Computed values

| Crystal | Symmetry | Case | Theory | Remark | Result |
|---|---|---|---|---|---|
| Y2Pt5Si2 | P4/mmm | Ti substituting for Y (12-fold site), 1 in 8 | DFT-PBEsol | - | electronic DOS in a window of about ±0.4 eV centered on the Fermi energy 0.414 states/eV per atom |
| Ru2Co3NiAl6 | Pmmm | neutral antisite aluminum on the cobalt sublattice (site 1 of 2), 24-atom cell | PBEsol+DMFT | - | maximum PM-phase persistent d-shell moment 0.297 μ_B; largest instantaneous d-shell magnetic moment 1.349 μ_B |
| ZrNiCuAl | P-6m2 | Hf substituting for Zr (8-fold site), 1 in 8 | DFT-HSE06 | doubtful: it includes the strain energy of another functional's geometry | substitution energy 0.09 eV |
| Y2Fe3Al | P6_3/mmc | (10-10) slab, 13.4 Å film | vdW-DF2 | - | electronic DOS in a window of about ±0.2 eV centered on the Fermi energy 1.125 states/eV per atom; spin polarisation in the vicinity of the Fermi level -32.13 %; largest local spin magnetic moment μ_spin 2.078 μ_B |